Simulation summary

Formula & Space group & Method & Remark & Result \\
\hline
ScSrS2 & P4/mmm & AM05 & - & average DOS within approximately ±0.4 eV of the Fermi level 0.487 states/eV per atom \\
Ca2Au6In & Fm-3m & MS2 & doubtful: it includes the strain energy of another functional's geometry & E_f -0.40 eV/atom \\